{"formula": "bare W(110) versus amorphous Si3N4 with 4.3 NH2 and 4.3 NH per nm²", "case": "initial uptake of bis(cyclopentadienyl)dimethylhafnium after the inhibitor 3-hexyne (100 Pa; a full layer wherever it stays), precursor partial pressure 10 Pa", "xc": "transition-state theory on optB88-vdW//r2SCAN+rVV10 (no better than guessing on published processes)", "remark": "r2SCAN+rVV10 missed its lab check on sticking probabilities; first steps on ideal surfaces, not a film's selectivity; one patch of a glass that a learned potential made; the slab has a lower form; this approach missed its lab check on selectivity; uptake on W(110) may be too low", "log10 uptake rate on W(110) minus log10 uptake rate on Si3N4 at 150 °C": -27.0, "log10 uptake rate on W(110) minus log10 uptake rate on Si3N4 at 250 °C": -22.1}